Simulation summary

At the DFT (r2SCAN) level, the point defect v_N× (site 2 of 5) in Ga₅AlN₅As (space group Cm) (relative to the pure elements, supercell of 36 atoms) shows a formation energy of 3.6 eV.
At the hybrid DFT (HSE06) level, the point defect v_In× (site 2 of 2) in thallium indium iodide (TlIn₄I₅) (space group C2/m) (relative to the pure elements, supercell of 30 atoms) (remark: doubtful: it includes the strain energy of another functional's geometry) shows a formation energy of 0.6 eV.
According to DFT (PBEsol), the point defect Ca_Bi× in CaIn₂Bi intermetallic (space group P4/mmm) (relative to the pure elements, supercell of 32 atoms) has a formation energy of 0.2 eV.
According to r2SCAN+D3(BJ), the point defect v_In× (site 2 of 4) in In₄P₃Sb (space group P1) (relative to the pure elements, supercell of 32 atoms) has a formation energy of 2.6 eV.
At the r2SCAN+SOC level, the point defect v_Sn× (site 1 of 3) in Sn₃Ge₃Si₈ (space group R3m) (relative to the pure elements, supercell of 42 atoms) (remark: doubtful: it includes the strain energy of another functional's geometry) shows a formation energy of 2.1 eV.
According to PET-OMAD-S (machine-learned potential), the point defect v_S× (next to 2 Nb and 1 Ta) in tantalum niobium molybdenum sulfide (Ta₂NbMoS₈) (space group Pmm2) (relative to the pure elements, supercell of 24 atoms) (remark: doubtful: it includes the strain energy of another functional's geometry) has a formation energy of 2.8 eV.
At the DFT (r2SCAN) level, the point defect v_Ba× (15-fold site) in Ba₆Mg₇ intermetallic (space group R3̄m) (supercell of 26 atoms, under magnesium-rich conditions) shows a formation energy of 1.0 eV.
At the r2SCAN+SOC level, the point defect S_Zn× (site 2 of 6) in Zn₂STe (space group Cm) (relative to the pure elements, supercell of 36 atoms) (remark: doubtful: it includes the strain energy of another functional's geometry) shows a formation energy of 2.9 eV.